r2SCAN predicts that fcc Ir(100) with 7.6 O atoms per nm², deposited at random and annealed (mean of 2 samples, 118 Å² surface cell) (remark: not checked against measurements) has a fraction of reflected electrons that keep their in-plane wavevector of 0.41 and a fraction of electrons reflected into another band of 0.38. r2SCAN+rVV10 gives an isolated slab with 8 metal-atom layers built from bulk P21/c Hf0.5Zr0.5O2 in the (-101) orientation (clean slab, biaxial strain ε = -1.5%, Hf planes alternating with Zr planes) (remark: not checked against measurements) an effective coordination number in cation layer 1 (counted from the surface, mean of both faces) of 5.2, an effective coordination number in cation layer 2 (counted from the surface, mean of both faces) of 6.9, an effective coordination number in cation layer 3 (counted from the surface, mean of both faces) of 6.7 and an effective coordination number in cation layer 4 (counted from the surface, mean of both faces) of 6.8. HISS gives an Ag substitutional on Hf in monoclinic HfO2 (net magnetization 1 μB (q = -2), 0 μB (q = -3)) (remark: such barriers missed their lab check, and real ones can be far lower) a classical capture barrier from the configuration-coordinate curves (electron capture at charge -2) of 0.58 eV and a Marcus capture barrier (electron capture at charge -2) of 0.57 eV. r2SCAN+rVV10 gives pyrrole adsorbed on bare CoSi2(111), ending in a Si-Co-Si trilayer (coverage 0.91 per nm², intact) a shortest bond from adsorbate C to surface Si of 2.14 Å, a largest change in C-C bond length on adsorption of 0.056 Å, a largest change in C-N bond length on adsorption of 0.042 Å and a largest change in N-H bond length on adsorption of 0.014 Å. transition-state theory on r2SCAN+rVV10 gives the reaction Mo(MeCp)(CO)2(NO) → Mo(MeCp)(CO)(NO)* + CO (Mo(MeCp)(CO)2(NO) = dicarbonyl(methylcyclopentadienyl)(nitrosyl)molybdenum) at a full inhibitor layer of acetic acid (bound by AcOH + NH2* → C2H3O2* + NH3; 4.3 per nm²), less one molecule per cell, on NH2/NH-terminated amorphous Si3N4 (4.3 NH2/nm², 4.3 NH/nm²) (10 Pa gas pressure, 1.16 nm² cell) (remark: not checked against measurements; its edge-sharing tetrahedra may be unusually reactive; one patch of a glass that a learned potential made; the slab has a lower form; with estimated vibrations) a log10 of the net rate per site in s⁻¹, ignoring competing reactions (150 °C) of -14.3, a log10 of the net rate per site in s⁻¹, ignoring competing reactions (250 °C) of -11.9 and a log10 of the net rate per site in s⁻¹, ignoring competing reactions (350 °C) of -10.3. LAK on r2SCAN geometries predicts that an In atom (bonded to 6 O; 2.67 Å from the defect) at interstitial H (charge -1; as a hydroxyl; nearest metals Zn at 2.4 Å, Zn at 2.4 Å, Zn at 2.5 Å, In at 2.7 Å and Ga at 2.8 Å) in amorphous InGaZnO4 (remark: such values missed their lab check, which had only other elements; a learned potential made the glass; metals trap two of the electrons, and in HSE06 such forms are almost never as stable as charge +1; includes a lasting rearrangement of the glass) has a quadrupole coupling C_Q of ¹¹⁵In of -245 MHz. r2SCAN predicts that an O atom (neighbours Zn at 1.93 Å (which has 4 O), Zn at 1.94 Å (4 O), Zn at 1.96 Å (4 O), Zn at 2.06 Å (5 O); 3.55 Å from the defect) at an O vacancy (charge 0; the missing O was bonded to 4 Zn; nearest metals Zn at 1.5 Å, Zn at 1.6 Å, Zn at 2.3 Å, Zn at 2.4 Å and Zn at 3.6 Å) in non-crystalline Ga-Zn oxide of metal composition Ga:Zn = 1:5 (remark: such values missed their lab check; a learned potential made the glass) has a quadrupole coupling C_Q of ¹⁷O of -2.12 MHz and a field-gradient asymmetry η of 0.80. r2SCAN+rVV10 on rev-vdW-DF2 geometries predicts that an ordered monolayer of the phosphonic acid C12H27O3P (R-PO(OH)2 → RPO3H* + ½ H2, R = dodecyl) on clean Au(111) single-crystal surface (1-molecule cell, 4.58 molecules/nm²) (remark: this kind of calculation missed its lab check; such changes were mostly too negative; without the herringbone reconstruction) has a change in work function on coating of -1.02 eV. rev-vdW-DF2 predicts that HfCl4(ads) on the clean (001) surface of tetragonal W2N isotypic with β-Mo2N (0.68 intact molecules per nm²) (remark: the same calculation in r2SCAN+rVV10 missed its lab check; the surface is metastable, as it has a lower form) has an adsorption energy (negative if bound) of -4.14 eV. r2SCAN ΔSCF on r2SCAN+rVV10 geometries predicts that an O atom (in CHO2; bonded to C, and to Al of the surface; one of 2 alike) of reacted HCOOH (split into CHO2 (on Al) and H (on N)) on bare AlN(10-10) surface (surface coverage 1.08 nm⁻²) (remark: its lab check passed, but had no case like this; other products may be lower; less sure, as electrons probably drifted into a level that the hole pulls down) has a core-level O 1s binding energy (from the vacuum level of the adsorbate-free surface, calibrated to one measured line) of 538.11 eV. r2SCAN+rVV10 with PBEsol's Born charges and ε∞ gives SrTiO3 (perovskite, 4 f.u. cell, 1 La in place of Sr, 1 Al in place of Ti) (lowest-energy configuration sampled, (001) thin film at -2% biaxial epitaxial strain, space group P2, a ≤ b in pseudocubic notation, monodomain at 0 K and constant strain) (remark: this method missed its lab check; for one orientation of the dopants; r2SCAN+rVV10 missed a lab check of how strain shifts anatase's soft mode; omits the quantum motion that keeps real SrTiO3 non-polar) a polarization induced by 1 MV/cm (normal to the film, in the softer sense) of 6.95 μC/cm² and an energy density stored at 1 MV/cm (normal to the film, in the softer sense) of 3.35 J/cm³. r2SCAN+rVV10 gives Pt lattice-matched in-plane to an Ir(111) substrate (remark: this method missed its lab check on wetting) an energy per atom to add monolayer 1 from the unstrained bulk metal (negative if it wets) of -0.37 eV, an energy per atom to add monolayer 2 from the unstrained bulk metal of -0.03 eV, an energy per atom to add monolayer 3 from the unstrained bulk metal of 0.07 eV, a change in surface energy from the first monolayer, against the bulk metal of -0.94 J/m², a binding energy per atom of the first monolayer against free atoms (positive if bound) of 6.48 eV and an energy per atom to bury the first monolayer under the substrate's top layer of 0.62 eV.